Crystal  Space group  Case  Method  Remark  Result
BaSn5  P6/mmm  r2SCAN structure  PBEsol + Boltzmann transport with a constant mean free path  the same calculation in r2SCAN missed its lab check; so anisotropic that a polycrystal's value can lie far from the mean  295 K ordinary Hall coeff. (low field, B along a, − for electrons, + for holes) 1.13 ×10⁻¹⁰ m³/C; R_H (ordinary, B → 0, B ∥ c, T = 295 K, negative if electron-like) 0.032 ×10⁻¹⁰ m³/C; ordinary R_H at 295 K (low-field limit, directional average, negative if electron-like) 0.761 ×10⁻¹⁰ m³/C
OsO2  P42/mnm  r2SCAN structure  r²SCAN with spin–orbit coupling + Boltzmann transport with a constant relaxation time  the same calculation in r2SCAN missed its lab check on Hall coefficients for a constant mean free path; a component's sign depends on the scattering that is assumed  295 K ordinary Hall coeff. (low field, B along a, − for electrons, + for holes) -0.011 ×10⁻¹⁰ m³/C; R_H (ordinary, B → 0, B ∥ c, T = 295 K, negative if electron-like) -3.28 ×10⁻¹⁰ m³/C; ordinary R_H at 295 K (low-field limit, directional average, negative if electron-like) -1.10 ×10⁻¹⁰ m³/C
reaction CH₃CHC(a) → CH₂CHC(a) + H(a) on IrSi(011), Si termination, b < a < c axis convention  -  -  harmonic transition-state theory on optB88-vdW//rev-vdW-DF2  the same calculation in rev-vdW-DF2 missed its lab check on barriers  log10 k_fwd (s⁻¹) at 200 °C 3.6; log10 k_fwd (s⁻¹) at 300 °C 5.2; log10 k_fwd (s⁻¹) at 400 °C 6.4; log10 of the reverse reaction rate per site in s⁻¹ at unit coverages and 300 °C 4.7
4H-silicon carbide  P6₃mc  oxygen interstitial defect complexed with a missing silicon atom, 4H polytype, charge +1, spin 1/2, on the hexagonal site of Si, about Cs symmetry, nucleus: C with 3 Si at 1.84 Å, with the most spin  HSE06  a lower, rearranged state exists  ¹³C hyperfine tensor eigenvalue with the smallest absolute value 32.0 MHz; intermediate-magnitude principal value of the ¹³C hyperfine tensor 32.1 MHz; largest-magnitude principal component of the carbon-13 HFC tensor 221 MHz; core spin-polarisation contribution to the ¹³C Fermi contact term -72.4 MHz
non-crystalline In–Ga–Zn oxide with [In]:[Ga]:[Zn] = 10:1:1  -  In atom (bonded to 6 O; to 5 O without the defect; 3.04 Å from the defect) at an O vacancy (charge 0; the missing O was bonded to 3 In; nearest metals In at 1.8 Å, In at 1.8 Å, In at 3.0 Å, In at 3.2 Å and In at 3.5 Å)  HSE06 on r²SCAN geometries  such values missed their lab check, which had only other elements; a learned potential made the glass; the sign means little, as η is near 1  nuclear quadrupole interaction constant C_Q(¹¹⁵In) -327 MHz
SiH adlayer on the Si-terminated Mo₅Si₃(110) surface  -  lateral cell area: 1.01 nm²  RPBE//rev-vdW-DF2  not checked against measurements  mean formation energy per adsorbate at 1.0 per nm², against SiH₄(g) and H₂(g) -0.20 eV; mean formation energy per adsorbate at 6.0 per nm², against SiH₄(g) and H₂(g) -0.21 eV; mean formation energy per adsorbate at 8.0 per nm², against SiH₄(g) and H₂(g) -0.13 eV; mean formation energy per adsorbate at 9.9 per nm², against SiH₄(g) and H₂(g) -0.01 eV; mean formation energy per adsorbate at 10.9 per nm², against SiH₄(g) and H₂(g) 0.03 eV; mean formation energy per adsorbate at 11.9 per nm², against SiH₄(g) and H₂(g) 0.11 eV
amorphous Al2O3 with 7.2 F per nm²  -  reaction AlCl* + F* + SiCl4(g) → AlCl2* + SiFCl3(g) at a top Al atom (originally bonded to 2 O and 2 F), 1.11 nm² cell  rev-vdW-DF2//r²SCAN+rVV10  not checked against measurements; a state may be metastable; one patch of a glass that a learned potential made; the surface is metastable, as it has a lower form  reaction energy of the ligand's uptake -0.16 eV
rutile SnO2  P42/mnm  interstitial C, in the lowest form on its migration path  r2SCAN  a rival form or path lies close; an unsure charge correction; not checked against measurements  relaxation volume ΔV_rel of the +4 charge state, Fermi energy at the valence band edge 8.5 Å³; relaxation volume (charge state +4, electron reservoir at the CBM) 42.8 Å³